r2SCAN predicts that Ca4 Ge2 La1 Lu1 N2 [#123] (superlattice with 1/1 periodicity) has a D(E) averaged from about 0.4 eV below to about 0.4 eV above EF of 0.055 states/eV per atom.
LDA gives ZrNbCN [Pmma] a D(E) averaged from about 0.4 eV below to about 0.4 eV above EF of 0.312 states/eV per atom.
MS2 predicts that L11 PtAg [R-3m] has a D(E) averaged from about 0.4 eV below to about 0.4 eV above EF of 0.427 states/eV per atom.
PBEsol predicts that Au1 Cu1 Hg1 La1 [#38] (superlattice with 1/1 periodicity) has a D(E) averaged from about 0.4 eV below to about 0.4 eV above EF of 0.549 states/eV per atom.
r2SCAN gives Ni3Pd3Cd2 [P-6m2] (1 + 1 superlattice) a D(E) averaged from about 0.4 eV below to about 0.4 eV above EF of 0.728 states/eV per atom, an electron spin polarization in an energy window around EF of -54.54 % and a maximum spin magnetic moment on a single atom of 0.766 μB.
LDA predicts that Ta2V2GeSi [P4mm] has a D(E) averaged from about 0.4 eV below to about 0.4 eV above EF of 0.587 states/eV per atom.
PBEsol predicts that ordered InAs0.5P0.5 [#123] (superlattice with 1/1 periodicity) has a D(E) averaged from about 0.4 eV below to about 0.4 eV above EF of 0.509 states/eV per atom.
r2SCAN predicts that Cu3 Ti1 [#59] has a D(E) averaged from about 0.4 eV below to about 0.4 eV above EF of 0.561 states/eV per atom.
optB88-vdW gives Pd1 Ru1 [#187] (superlattice with 1/1 periodicity) a D(E) averaged from about 0.4 eV below to about 0.4 eV above EF of 1.485 states/eV per atom.
LDA predicts that Au1 Ni1 Pt1 Zn1 [#123] (superlattice with 1/1 periodicity) has a D(E) averaged from about 0.4 eV below to about 0.4 eV above EF of 0.966 states/eV per atom and a maximum spin magnetic moment on a single atom of 0.000 μB.
PBEsol gives Ba2 Co1 Ge1 [#160] a D(E) averaged from about 0.4 eV below to about 0.4 eV above EF of 1.120 states/eV per atom.
PBEsol predicts that As1 Ca2 H2 Mn2 Sb1 [#99] (superlattice with 1/1 periodicity) (remark: not the ground state) has a D(E) averaged from about 0.4 eV below to about 0.4 eV above EF of 0.416 states/eV per atom, an electron spin polarization in an energy window around EF of -19.36 % and a maximum spin magnetic moment on a single atom of 1.959 μB.